First-principles data

Compound; Case; Theory; Remark; Result
amorphous In-Zn oxide (In:Zn = 5:1); O atom (bonded to 3 In and 1 Zn at 2.15 to 2.24 Å), defect-free, quenched sample 1; HSE06 on r2SCAN geometries; "such values missed their lab check; a learned potential made the glass"; nuclear quadrupole coupling constant C_Q of ¹⁷O 2.30 MHz
AlH(CH3)Cl···CH3SiH2SiH3 product complex formed by gas-phase ligand exchange between Al(CH3)2Cl and Si2H6; singlet; ωB97X-D3(BJ); -; "d(Al–C) for the bond broken by the reaction 3.96 Å; MBO(Al–C) for the bond broken during the reaction 0.00; d(Si–H) for the bond broken by the reaction 3.72 Å; MBO(Si–H) for the bond broken during the reaction 0.00; Al–H separation for the bond created by the reaction 1.58 Å; Mayer bond index of the Al-H bond that the reaction creates 0.96"
a-In-Ga-O (cation ratio In:Ga = 3:1); "O atom (of a hydroxyl; neighbours In at 2.13 Å (which has 6 O), In at 2.27 Å (6 O), In at 2.30 Å (6 O); H at 1.003 Å; 1.0 Å from the defect) at interstitial H (charge +1; as a hydroxyl; nearest metals In at 2.5 Å, In at 2.7 Å, In at 2.7 Å, In at 2.9 Å and In at 3.0 Å), 1 eV broadening, energy scale calibrated to ZnO's measured peak"; r2SCAN with half a core hole; "such values missed their lab check; a learned potential made the glass; includes a lasting rearrangement of the glass"; "O K-edge absorption onset at a cross section of 0.25 Mb 533.65 eV; intensity-weighted mean energy of the O K-edge absorption (528–548 eV) 539.81 eV; location of the 1st of 2 maxima in the O K-edge absorption cross-section 535.2 eV; O K-edge absorption peak energy (2nd of 2 peaks) 540.6 eV"
non-crystalline In–Ga–Zn oxide with [In]:[Ga]:[Zn] = 1:3:2; "O atom (bonded to 2 Ga and 1 Zn; 3.38 Å from the defect) at interstitial H (charge +1; as a hydroxyl; nearest metals Ga at 2.5 Å, Zn at 2.6 Å, Zn at 2.6 Å, Zn at 2.7 Å and Zn at 2.7 Å)"; HSE06 on r2SCAN geometries; "such values missed their lab check; a learned potential made the glass"; nuclear quadrupole coupling constant C_Q of ¹⁷O 5.52 MHz